First-principles data

crystal & system & method & remark & log10 of the rate constant of desorption of the gaseous product in s⁻¹ (250 °C) \\
\hline
methylated amorphous SiO2 (a model of SiOCH), with 2.8 Si-CH3 and 1.4 OH per nm² & reaction O-H* + Si3H8 → O-SiH(SiH3)2* + H2, 1.45 nm² cell, gas at 10 Pa & transition-state theory on rev-vdW-DF2//r2SCAN+rVV10 & not checked against measurements; one patch of a glass that a learned potential made; the slab may have a lower form & 12.8 \\